First-principles data

The 60° dislocation with Burgers vector 1/2⟨110⟩ in platinum (Pt) (Fm-3m) (Burgers vector 1/2⟨110⟩, line along ⟨110⟩, glide plane (111), dipole array with cores 22 Å apart) was studied in PBEsol (remark: not checked against measurements), where its lowest change in an atom's Voronoi volume from the bulk (at the core) equals -1.8 %, its highest change in an atom's Voronoi volume from the bulk (at the core) equals 7.8 % and its width holding 25% to 75% of the edge component's slip equals 7.7 Å.

The 30° Shockley partial in SiC (F-43m) (Burgers vector 1/6⟨112⟩, line along ⟨110⟩, glide plane (111), core structure: shuffle set, without the glide set's core column, dipole array with cores 14 Å apart) was studied in r²SCAN (remark: not checked against measurements), where its lowest change in an atom's Voronoi volume from the bulk (at the Si core) equals -2.8 % and its highest change in an atom's Voronoi volume from the bulk (at the Si core) equals 31.2 %.

The edge-type threading dislocation in aluminium nitride (AlN) (P63mc) (Burgers vector 1/3⟨11-20⟩, line along [0001], glide plane (1-100), core structure: 5/7 ring, dipole array with cores 18 Å apart) was studied in r²SCAN (remark: not checked against measurements), where its lowest change in an atom's Voronoi volume from the bulk (at the core) equals -8.5 % and its highest change in an atom's Voronoi volume from the bulk (at the core) equals 19.1 %.